Computed values

formula, space group, system, functional, static k value
CuBOSe, Cc, at 1.5 GPa, DFT (PBEsol), 15.1
Be5Se2Te3, I-4m2, -, DFT (PBEsol), 8.5